{"formula": "RbNaS", "sg": "P4/nmm", "case": "silver at the sodium position, on 1 of 8 sublattice sites", "xc": "DFT (PBEsol)", "ΔE_sub [eV]": 1.39}
{"formula": "cubic Y2O3", "sg": "Ia-3", "case": "Ta substituting for Y (site 1 of 2), 1 in 16", "xc": "rev-vdW-DF2", "remark": "doubtful: it includes the strain energy of another functional's geometry", "ΔE_sub [eV]": 5.12}